GGA-PBEsol gives PdCuSbS₃ in P2₁2₁2₁ (temperature: 300) a phonon contribution to the thermal conductivity along c at 300 K (Peierls–Boltzmann equation, GGA-PBEsol) of 2.19 W/(m K).
r²SCAN+rVV10 predicts that ordered Hg₀.₅Cd₀.₅O in C2/m has a r2SCAN Boltzmann-transport lattice thermal conductivity κl along the best-conducting direction at 300 K of 12.62 W/(m K).
derived from AMSET without the carriers' screening of phonons (r²SCAN's bands fitted to HSE06's, with spin-orbit coupling), and from the phonons' Boltzmann equation (r²SCAN+rVV10) gives La3Au3Sb4 in I-43d a dimensionless figure of merit at 900 K, optimized over hole concentration, with the phonon thermal conductivity scaled from 300 K of 2.96.
HSE06 with spin-orbit coupling predicts that Ga₃AsTeSe₂ in Cm has an Eg^dir − Eg (HSE06+SOC) of 0.00 eV.